Calculated properties

[r2SCAN+rVV10] NbVSe4 (space group P-6m2, #187): Vzz at the Nb nucleus = -7.69 ×10²¹ V/m², asymmetry parameter η of the Nb EFG tensor = 0.00, Nb quadrupolar coupling constant CQ (absolute value) = 59.5 MHz, highest zero-field quadrupole resonance frequency of the Nb nuclei = 9.91 MHz, Vzz at the V nucleus = -5.95 ×10²¹ V/m², asymmetry parameter η of the V EFG tensor = 0.00
[r2SCAN+rVV10] C4H4N8O2 (space group P2_1/c, #14): ΔE(VB1–VB2) = 0.00 eV
[r2SCAN+rVV10] Ge2SbTe4 (space group C2/m), 121Sb Mössbauer spectrum: Sb Mössbauer shift δ (w.r.t. InSb) = -5.35 mm/s, antimony nuclear quadrupole coupling e²Qq = -2.30 mm/s, Vzz at the Sb nucleus = 5.24 ×10²¹ V/m², asymmetry parameter η of the Sb EFG tensor = 0.82
[DFT (r2SCAN)] KCdPdF6 (space group Imma, #74): avg. Bader vol. (K) = 20.8 Å^3, avg. Bader vol. (Cd) = 14.4 Å^3, avg. Bader vol. (Pd) = 12.7 Å^3, avg. Bader vol. (F) = 14.8 Å^3
[DFT (r2SCAN)] Y4GaN2S (space group P-6m2, #187): elastic constant C11 = 194 GPa, elastic constant C12 = 64.5 GPa, elastic constant C13 = 69.9 GPa, elastic constant C33 = 187 GPa, elastic constant C44 = 73.7 GPa
[DFT (r2SCAN)] Hf6AlSn2 (space group P-62m): Hf 5d contribution to N(EF) in states per eV per Hf atom = 0.65, Al 3p contribution to N(EF) in states per eV per Al atom = 0.10, Sn 5s contribution to N(EF) in states per eV per Sn atom = 0.004, Sn 5p contribution to N(EF) in states per eV per Sn atom = 0.099
[DFT (r2SCAN)] Zr3Ru2In (space group P4/mmm, #123): cell volume per atom = 19.0 Å^3/atom
[DFT (r2SCAN)] InRhIrO6 (space group P-31c, #163): Vzz at the In nucleus = -0.52 ×10²¹ V/m², asymmetry parameter η of the In EFG tensor = 0.00, In quadrupolar coupling constant CQ (absolute value) = 9.71 MHz, highest zero-field quadrupole resonance frequency of the In nuclei = 1.62 MHz, Vzz at the Rh nucleus = 5.11 ×10²¹ V/m², asymmetry parameter η of the Rh EFG tensor = 0.00
[r2SCAN+rVV10] Sr2ZnBiSb (space group Cmc2_1, #36): mean Bader charge on strontium atoms = 1.39 e, mean Bader charge on zinc atoms = 0.13 e, mean Bader charge on bismuth atoms = -1.41 e, mean Bader charge on antimony atoms = -1.50 e
[DFT (r2SCAN)] Ag6Zn12Al (space group R-3): avg. Bader vol. (Ag) = 18.3 Å^3, avg. Bader vol. (Zn) = 14.6 Å^3, avg. Bader vol. (Al) = 9.2 Å^3
[DFT (r2SCAN)] Li2BeGeS4 (space group I-4, #82): Pugh's ratio B/G = 1.91, P-wave velocity VP = 5.88 km/s, shear-wave speed cs = 3.27 km/s, Debye-averaged speed of sound = 3.64 km/s, Debye temp. = 410 K, κph,min = 0.99 W m-1 K-1
[DFT (r2SCAN)] ZrCo4Rh (space group F-43m): saturation magnetic polarisation Js = 1.07 T, spin polarization at the Fermi level = -39 %
[DFT (r2SCAN)] Ta5Al2Sn (space group Fmmm, #69): Ta 5d contribution to N(EF) in states per eV per Ta atom = 0.87, Al 3p contribution to N(EF) in states per eV per Al atom = 0.18, Sn 5s contribution to N(EF) in states per eV per Sn atom = 0.024, Sn 5p contribution to N(EF) in states per eV per Sn atom = 0.13
[DFT (r2SCAN)] Er2MnC4 (space group P-1): elastic constant C24 = -12.1 GPa, elastic constant C25 = 2.2 GPa, elastic constant C26 = -3.3 GPa, elastic constant C34 = -26.4 GPa, elastic constant C35 = -0.1 GPa, elastic constant C36 = -7.1 GPa
[DFT (r2SCAN)] Mg6RhAu5 (space group Cmmm): L* = 90, a* (CIELAB colour) = 0.00, b* value = 0.00, colour coordinate C* (CIELAB) = 0.00
[DFT (r2SCAN)] TiPt6Ga (space group P4/mmm, #123): bulk modulus = 246 GPa